| compound | system | method | remark | result |
|---|---|---|---|---|
| a-B52N21H17Si10 (mass density 1.729 g cm⁻³) | - | r²SCAN+rVV10 | a learned potential made the glass; this method failed its lab check; its conductivities tend to be low | Allen–Feldman thermal conductivity κAF at 300 K 0.759 W m-1 K-1; thermal diffusivity at 300 K 0.435 mm²/s |
| a-Hf0.7La0.23Y0.07O0.868N0.655 | - | r²SCAN+rVV10 | a learned potential made the glass; this method failed its lab check; its conductivities tend to be low | Allen–Feldman thermal conductivity κAF at 300 K 0.743 W m-1 K-1; thermal diffusivity at 300 K 0.330 mm²/s |
| amorphous InGaZnO4 | Ba on In's site, mean over sites | r2SCAN meta-GGA | the same calculation in HSE06 failed its lab check; a learned potential made the glass | acceptor ionization energy (0/-) 0.33 eV |
| a-As27Ge22Te51 | - | r²SCAN+rVV10 | a learned potential made the glass; this method failed its lab check; its conductivities tend to be low | Allen–Feldman thermal conductivity κAF at 300 K 0.139 W m-1 K-1; thermal diffusivity at 300 K 0.110 mm²/s |